{"compound": "clean Mo(110) surface", "system": "C atom (bonded to O and Co, and to 3 Mo of the surface; one of 2 alike) of intact adsorbed Co(CO)3(NO), coverage 0.89 per nm²", "method": "r²SCAN+rVV10", "C–O bond length [Å]": 1.33, "C–Co bond length [Å]": 1.84, "shortest C–Mo bond length to the surface [Å]": 2.20, "length of the longest bond from carbon to surface molybdenum [Å]": 2.28, "z coordinate relative to the highest non-hydrogen atom of the slab without adsorbate [Å]": 1.4}
{"compound": "Hf-N scission by HF2⁻ at an oxidized Hf nitride surface (aqueous, cluster model HfF3-NHHf(OH)3)", "system": "3 further explicit waters, etchant at 1 mol/L, a path on which the metal first binds the new group", "method": "PBE0-D3(BJ)/SMD//B3LYP-D4", "remark": "this method missed its lab check; includes the metal's uptake of water; the metal may hold too few waters; forms with a further bridge, which can be much lower, were left out", "Gibbs energy change ΔG for forming the prereaction complex from the separated reactants at 25 °C [kJ/mol]": -148.5, "relative Gibbs energy of TS1 (Hf-F formation, 25 °C, separated reactants taken as zero) [kJ/mol]": -118.4, "Gibbs free energy at 25 °C of intermediate Int1 (after the metal binds a new ligand other than water, before bond cleavage) referenced to the infinitely separated reactants [kJ/mol]": -203.9, "Gibbs free energy of TS2 (Hf–F bond formation with H transfer) relative to the separated reactants at 25 °C [kJ/mol]": -175.0, "G(INT2) − G(separated reactants) at 25 °C (bond intact, new non-aqua ligand on the metal) [kJ/mol]": -239.7, "ΔG(TS3, Hf–N cleavage) vs. separated reactants at 25 °C [kJ/mol]": -168.7}
{"compound": "the gas-phase protolysis RuH2(PF3)4 + HCl → RuHCl(PF3)4 + H2", "method": "ωB97X-D3(BJ)", "change in entropy from reactants to products at 298 K and 1 bar [J/(mol K)]": -28.0, "zero-point energy correction to the reaction enthalpy [kJ/mol]": -6.3}
{"compound": "4H-SiC", "space_group": "P63mc", "system": "Al on Si's site next to P on Si's site, 4H polytype, charge 0, on the Si site with 4 C at 1.88 to 1.89 Å", "method": "r2SCAN", "remark": "such values missed their lab check", "C 1s initial-state CLS (binding-energy scale, perfect-crystal reference) of one atom at a distance of 1.1 Å from the defect centre [eV]": 0.16, "initial-state C 1s BE shift vs. the perfect crystal (avg. of 2 atoms, 2.4 Å from defect center) [eV]": 0.82, "initial-state C 1s BE shift vs. the perfect crystal (avg. of 2 atoms, 2.5 Å from defect center) [eV]": -0.71, "initial-state Si 2p BE shift vs. the perfect crystal (avg. of 4 atoms, 2.7 Å from defect center) [eV]": 0.03, "C 1s initial-state CLS (binding-energy scale, perfect-crystal reference) of one atom at a distance of 3.2 Å from the defect centre [eV]": 0.79, "C 1s initial-state CLS (binding-energy scale, perfect-crystal reference) of one atom at a distance of 3.3 Å from the defect centre [eV]": -0.73}
{"compound": "amorphous phase of In-Ga-Zn-O with 1:2:1 cation stoichiometry", "system": "O atom (bonded to 2 Ga and 1 Zn at 1.84 to 1.93 Å), defect-free, quenched sample 5", "method": "r2SCAN", "remark": "such values missed their lab check; a learned potential made the glass", "¹⁷O quadrupole coupling C_Q (eQV_zz/h) [MHz]": 6.20, "asymmetry parameter of the nuclear quadrupole interaction": 0.49}
{"compound": "AlN(0001), with NH2 on three in four of the top Al atoms and NH3 on the rest, after adsorbing 8.0 HCl per nm²", "system": "1.00 nm² cell", "method": "HSE06//r²SCAN+rVV10", "remark": "the polar slab has an unscreened field", "E_vac(modified) − E_vac(unmodified), each relative to the potential deep in the slab [eV]": 1.73}
{"compound": "amorphous phase of In-Ga-Zn-O with 3:2:1 cation stoichiometry", "system": "Ga atom (bonded to 4 O; 2.36 Å from the defect) at an O vacancy (charge +2; the missing O was bonded to 1 In and 2 Ga; nearest metals In at 2.3 Å, Ga at 2.3 Å, Ga at 2.4 Å, In at 2.9 Å and In at 3.4 Å)", "method": "LAK on r²SCAN geometries", "remark": "such values missed their lab check; a learned potential made the glass; includes a lasting rearrangement of the glass", "C_Q (e²qQ/h) of ⁷¹Ga [MHz]": -26.9}
{"compound": "O monovacancy close to the am-SiO2/beta-Ga2O3(-201) heterointerface", "system": "6.1 Å into the β-Ga2O3 from interface 1, at a site bonded to 4 Ga", "method": "HSE06", "remark": "one site in one model; shallow levels aren't counted", "thermodynamically stable charge state with Fermi level at the valence band edge of β-Ga2O3 [e]": 2, "stable charge state q for EF at conduction-band minimum of β-Ga2O3 [e]": 0.00}